1. amorphous InGaZnO4 of low density (5.24 g/cm³), O atom (bonded to 1 In, 1 Ga and 1 Zn; 2.77 Å from the defect) at interstitial H (charge -1; as a hydroxyl; nearest metals Zn at 2.4 Å, In at 2.6 Å, In at 3.0 Å, Ga at 3.2 Å and Ga at 3.2 Å): LAK on r2SCAN geometries (remark: such values missed their lab check; a learned potential made the glass; metals trap two of the electrons, and in HSE06 such forms are almost never as stable as charge +1; includes a lasting rearrangement of the glass) quadrupole coupling C_Q of ¹⁷O 4.66 MHz